First-principles data

r2SCAN ΔSCF run on amorphous InGaZnO4 of low density (5.53 g/cm³), In atom (neighbours O at 2.07, 2.14, 2.32 and 2.52 Å; H at 1.69 Å; nearest metal Zn at 3.17 Å; 1.69 Å from the defect) at an O vacancy holding two H (charge 0; as two H on metals; the missing O was bonded to 2 In and 2 Zn; nearest metals In at 2.0 Å, Zn at 2.2 Å, In at 2.3 Å, Zn at 2.5 Å and Zn at 3.5 Å) (remark: not checked against measurements; a learned potential made the glass) finished: In 3d core-level binding energy shift relative to the In average in the defect-free film = -0.02 eV